According to GGA-PBEsol, intermetallic AuInSn2 (space group No. 99) has a volume per atom of 23 Å³/atom.
At the GGA-PBEsol level, InGaAsSb (space group No. 25) (+1.5% biaxial strain in the (010) plane) shows a computed E_gap of 0.0 eV.
At the LDA level, intermetallic InGa (space group No. 221) shows a DOS within ~0.2 eV of E_F of 0.396 states/eV per atom.
According to LDA, the molybdenum iron boride MoFe2B4 (space group No. 71) has a magnetization M of 0.2 Bohr magnetons per atom.
According to LDA, the calcium beryllium oxide CaBeO4 (space group No. 14) (remark: doubtful: it includes the strain energy of another functional's geometry) has a formation energy per atom of -2.0 eV atom⁻¹.
When AuI (P42/ncm) is measured, a = 4.35, c = 13.73 Å (tetragonal, powder) and the density is 8.25 g/cm³ (tetragonal). According to PBE+D3(BJ), gold monoiodide (space group No. 138) has a unit-cell parameter a of 4.270 Å, a cell length c of 13.78 Å, a mass per unit volume of 8.564 g cm⁻³, an average distance from each atom to its closest neighbor of 2.637 Å, a d_min(Au–first shell) of 2.637 Å and a distance from gold to the furthest atom in its first coordination sphere of 2.637 Å.
At the GGA-PBE level, WGeSi (space group No. 107) (-2% biaxial strain in the (001) plane) shows a DOS within ~0.2 eV of E_F of 0.207 states/eV per atom, a mean Fermi speed of 4.889 10⁵ m/s, an E_strained − E_unstrained of 17.39 meV/atom and an average in-plane stress (tensile positive) of -9.629 GPa.
At the HSE06@PBE level, the barium tin zirconium oxide BaSnZr2O6 (space group No. 123) shows a computed E_g^dir of 4.253 eV.
At the HSEsol level, a sheet of InSbSe3 (on the lattice of BiSbSe3) (remark: doubtful) shows a valence band maximum below the vacuum level of 6.4 eV.
According to PET-OMat-S (machine-learned potential), the zirconium titanium nitride ZrTiN2 (space group No. 12) has a volume per atom of 11 Å³/atom.
At the HSE06@PBE level, the gallium aluminum phosphide GaAl2P3 (space group No. 9) (+3.6% biaxial strain in the (010) plane) shows a computed E_gap of 2.1 eV.
According to rVV10, CeYCo4Si4 (space group C2/m) (-2% biaxial strain in the (001) plane) (remark: doubtful) has a DOS within ~0.2 eV of E_F of 0.799 states/eV per atom.
At the CHGNet 0.3.0 (machine-learned potential) level, NbAs (space group I41md) (+2.4% biaxial strain in the (001) plane) shows an E_strained − E_unstrained of 7.431 meV/atom and an average in-plane stress (tensile positive) of 2.576 GPa.
According to r²SCAN, Si6C4SnGe (space group No. 1) (-0.5% biaxial strain in the (001) plane) has a computed E_gap of 0.0 eV.
According to LDA, intermetallic Mg2ScTa (space group No. 25) has a computed E_gap of 0.0 eV.
Experiment gives PtSe2 (1T, P-3m1) a band gap of 0.62 eV (film, bilayer, scanning tunneling spectroscopy). At the vdW-DF-cx level, CdI2-type platinum diselenide (+1.2% uniaxial strain along [1-100]) shows a computed E_gap of 0.0 eV.
At the GGA-PBE level, the lutetium aluminum oxide LuAl3O6 (space group No. 146) (+1.6% uniaxial strain along [1-100]) shows an E_strained − E_unstrained of 2.086 meV/atom and a uniaxial tensile stress (negative in compression) of 4.143 GPa.
At the GGA-PBEsol level, ScCdSi (space group P-6m2) shows a volume per atom of 18 Å³/atom.
Experimentally, SrAg5 (P6/mmm) has a density of 8.16 g/cm³ (hexagonal) and a = 5.675, c = 4.619 Å (CaCu5 type). According to GGA-PBEsol, intermetallic SrAg5 (space group No. 191) has a mass per unit volume of 8.299 g cm⁻³, an average distance from each atom to its closest neighbor of 2.875 Å, a unit-cell parameter a of 5.642 Å, a cell length c of 4.551 Å and an average distance from the Ag site to its first coordination shell of 2.806 Å.
According to GGA-PBEsol, GaAl3Sb4 (space group Pmm2) has a unit-cell parameter a of 4.513 Å, a length of lattice vector b of 5.855 Å, a cell length c of 8.429 Å, a mass per unit volume of 4.755 g cm⁻³, an average distance from each atom to its closest neighbor of 2.700 Å and a d_min(Al–first shell) of 2.699 Å.
At the LDA level, InAlPSb (space group R3m) (+1% biaxial strain in the (0001) plane) (remark: without LO-TO splitting) shows a maximum zone-center phonon frequency (no LO-TO splitting) of 415 1/cm.
According to GGA-PBEsol, intermetallic CaCu5 (space group No. 191) (+1.5% biaxial strain in the (0001) plane) (remark: doubtful) has an E_strained − E_unstrained of 2.086 meV/atom.
According to GGA-PBE, the yttrium hafnium zirconium oxide Y4HfZrO10 (space group No. 38) (+2.25% biaxial strain in the (100) plane, other dimensions held) has an electron effective mass of 0.53 m0.
At the EAM (force field) level, intermetallic WMo3 (space group No. 123) (-0.75% biaxial strain in the (001) plane) shows a volume per atom of 16 Å³/atom.